At the rev-vdW-DF2 level, the band of the Si-O stretch of OH bonded to Si (mixed with the motion of the slab's own bonds; bend of OH bonded to Si; the higher in wavenumber of 2 such; one mode per cell) at the reacting site after the step H2O(g) → OH* + H* (at the two atoms of one dimer (bare Si and bare Si)) on clean Si(001)-2×1 (2.4 nm² cell) (remark: the product may have lower forms) shows an average length of the stretching bonds of 1.675 Å.

According to r2SCAN+rVV10, the band of the antisymmetric C-H stretch of CH3 bonded to N (the higher in wavenumber of 2 such; 4 modes per cell) at the reacting site before the step O-H* + O-Hf(C5H5)(NMe2)2* → (O)2Hf(C5H5)(NMe2)* + HNMe2 (earlier: HfCp(NMe2)3 binds at O-H and loses NMe2 as HNMe2) on amorphous SiO2 surface carrying 4.1 × 10¹⁴ OH/cm² (cell covering 1.5 square nanometres) (remark: one small patch, and a learned potential made the glass) has an average length of the stretching bonds of 1.094 Å and a Cartesian interatomic force constant along the bond of 29.4 eV/Å².